Simulation summary

Crystal; Symmetry; Functional; μ0M [T]; Spin polarization at EF [%]
Mn2P; Pnma; r2SCAN; 1.65; -45